compound & system & theory & remark & C-Ga distance at the transition state (a bond that the reaction forms) [Å] & Al-As distance at the transition state (a bond that the reaction forms) [Å] & Al-C distance at the transition state (a bond that the reaction breaks) [Å] & lower bound on the transition state's imaginary frequency [cm-1] \\
\hline
otherwise clean GaAs(001)-β2(2×4) & reaction Al(CH3)2* → AlCH3* + CH3* (decomposition of an adsorbed fragment; the group's CH3 moves to a surface Ga atom that is two bonds from its site, and its Al atom bonds to a surface As atom that is bonded to its site) at a threefold atom at the trench's edge and the dimer atom that it bears (Ga-CH3 and As-Al(CH3)2), 2.55 nm² cell & r2SCAN+rVV10 & the surface rearranged as it relaxed & 2.06 & 2.35 & 2.44 & 130 \\